First-principles data

Formula	Symmetry	System	Theory	Remark	Result
amorphous indium zinc oxide with an atomic In:Zn ratio of 1:1	-	O atom (bonded to 2 In and 2 Zn; 3.84 Å from the defect) at interstitial H (charge +1; as a hydroxyl; nearest metals Zn at 2.3 Å, Zn at 2.3 Å, Zn at 2.6 Å, In at 2.6 Å and In at 2.8 Å)	DFT-r2SCAN	not checked against measurements; a learned potential made the glass; without the cell's charged background, about 0.2 eV higher per unit of positive charge; with the core hole its sign may differ	initial-state O 1s core-level binding energy shift relative to the O average in the defect-free film -0.12 eV; initial-state O 1s core-level binding energy shift relative to the same atom in the defect-free structure -0.03 eV
β-Ga2O3	-	sulfur-on-oxygen substitution (S(O)), O site, CN = 3 (Ga), d_avg = 1.91 Å, M = 0 μB (q = +4), 1 μB (q = +3), metastable at q = +4	DFT-r2SCAN	it has rearranged away from the named sites; the same atoms are lower as another defect; one charge is never the lowest (negative U)	ΔQ (+4/+3) 5.88 amu^½ Å; largest shift in atomic position between the relaxed +4 and +3 charge states 0.58 Å
θ-Al2O3	C2/m, monoclinic	hydrogen–nitrogen complex (H(i)–N(O)), charge -1, spin 1/2, on the O site with 3 Al at a mean 1.83 Å, about Cs symmetry, nucleus: O with 4 Al at 1.84 to 2.00 Å, 2.38 Å from the atom with the most spin, mean of 2 alike	DFT-HSE06	this charge is never the stable one	¹⁷O isotropic hyperfine coupling constant -56.2 MHz; axial component of the ¹⁷O hyperfine tensor, (A∥ − A_iso)/2 -3.99 MHz; electric quadrupole interaction constant eQV_zz/h of O-17 -0.73 MHz; η 0.83; Voronoi atomic spin population ρ 0.033 electrons; PAW-sphere s spin population of the atom 0.006 electrons
O interstitial defect in the vicinity of the monoclinic HfO2(001)/a-SiO2 interface	-	5.2 Å past interface 2 into the amorphous SiO2, for q = +1 bound to 1 O + 2 Si, for q = -2 bound to 2 Si	DFT-HSE06	one site in one model; a metastable level; this method missed its lab check	thermodynamic transition level ε(0/-1) referenced to the valence band maximum of monoclinic HfO2 2.96 eV; thermodynamic transition level (0/-1) below the monoclinic HfO2 CBM 2.72 eV; (0/-1) charge transition level above the VBM of amorphous SiO2 3.57 eV; Ec − E(0/-1), amorphous SiO2 3.91 eV